Computed values

DFT-r2SCAN run on Th2LuSi6C2N9 in P4bm, no. 100 finished: atomic volume = 12.4 Å3/atom
r2SCANh run on BaTaNbO6 in R3 finished: atomic volume = 16.8 Å3/atom
DFT-r2SCAN run on SnCdCuCs4As in P21/m, no. 11 finished: atomic volume = 41.4 Å3/atom
DFT-r2SCAN run on Mn2Zn2GeO8 in C2/m, no. 12 finished: atomic volume = 10.2 Å3/atom
r2SCAN+U run on FeCsO4 in Pnma, no. 62 finished: atomic volume = 18.9 Å3/atom
DFT-r2SCAN run on Na2PdH4 in P42/mnm finished: atomic volume = 12.9 Å3/atom
DFT-HSE06 run on MgCa2As2 in Cmc21, no. 36 finished: atomic volume = 25.4 Å3/atom
r2SCAN+rVV10 run on Ac3S4 in Pnma finished: atomic volume = 28.2 Å3/atom
DFT-r2SCAN run on MnCmO3 in Pnma finished: atomic volume = 11.9 Å3/atom
DFT-r2SCAN run on Cs3Ge in P1, no. 1 finished: atomic volume = 84.1 Å3/atom
DFT-HSE06 run on Cu2NaSbSe4 in I-42m, no. 121 finished: atomic volume = 25.6 Å3/atom
r2SCAN+U run on AlFeBP3O12 in P-3, no. 147 finished: atomic volume = 11.1 Å3/atom
DFT-HSE06 run on ZnCd2MgSb4 in P21, no. 4 finished: atomic volume = 27.9 Å3/atom
r2SCAN+rVV10 run on TiP2O7 in Pc finished: atomic volume = 13.5 Å3/atom
r2SCAN+U run on K5CuO4 in C2/c, no. 15 finished: atomic volume = 19.7 Å3/atom
DFT-r2SCAN run on Na2CN2 in R-3m, no. 166 finished: atomic volume = 15.5 Å3/atom